DFT results

Within r2SCAN+rVV10, Y3Ag4InS8 (R-3m, rhombohedral) is found to have a mean force-constant self-term for Ag of 22 N/m, a mean force-constant self-term for Y of 123 N/m, a mean force-constant self-term for In of 91 N/m and a mean force-constant self-term for S of 93 N/m.